DFT results

rev-vdW-DF2 run on the reaction CH3OH* → CH3* + OH* on Mo(110) precovered with 6.2 Br per nm², 1.12 nm² cell (remark: a structure isn't fully relaxed) finished: C-O separation at the saddle point for the dissociating bond = 2.16 Å, magnitude of the imaginary vibrational wavenumber at the saddle point, slab kept rigid = 378 cm-1, Q_ads^TS (Bader, net) = -0.44 e, ZPVE correction to the forward barrier height = -0.18 eV
rev-vdW-DF2 run on bond scission of adsorbed CCCHCHO that gives CHCHCC* and O* on copper (111) finished: C-O separation at the saddle point for the dissociating bond = 1.98 Å, magnitude of the imaginary vibrational wavenumber at the saddle point, slab kept rigid = 341 cm-1, Q_ads^TS (Bader, net) = -1.43 e, ZPVE correction to the forward barrier height = -0.07 eV
rev-vdW-DF2 run on the reaction CH3C(O)2CHC(CH3)O* → acac* + O* on Ru(0001), acac: acetylacetonate finished: C-O separation at the saddle point for the dissociating bond = 1.71 Å, magnitude of the imaginary vibrational wavenumber at the saddle point, slab kept rigid = 313 cm-1, Q_ads^TS (Bader, net) = -1.38 e, ZPVE correction to the forward barrier height = -0.03 eV
rev-vdW-DF2 run on bond scission of adsorbed CCCH2CH(O)O that gives CCCH2CHO* and O* on tungsten (110) finished: C-O separation at the saddle point for the dissociating bond = 1.98 Å, magnitude of the imaginary vibrational wavenumber at the saddle point, slab kept rigid = 329 cm-1, Q_ads^TS (Bader, net) = -2.62 e, ZPVE correction to the forward barrier height = -0.08 eV
rev-vdW-DF2 run on the reaction CH2CO* → CH2C* + O* on Rh(211) finished: C-O separation at the saddle point for the dissociating bond = 1.88 Å, magnitude of the imaginary vibrational wavenumber at the saddle point, slab kept rigid = 449 cm-1, Q_ads^TS (Bader, net) = -0.83 e, ZPVE correction to the forward barrier height = -0.04 eV
rev-vdW-DF2 run on reaction cyclo[C(CH3)(O)CHCHCHCH]* → (MeCp)* + O* on Ir(211) finished: C-O separation at the saddle point for the dissociating bond = 2.09 Å, magnitude of the imaginary vibrational wavenumber at the saddle point, slab kept rigid = 321 cm-1, Q_ads^TS (Bader, net) = -0.66 e, ZPVE correction to the forward barrier height = -0.07 eV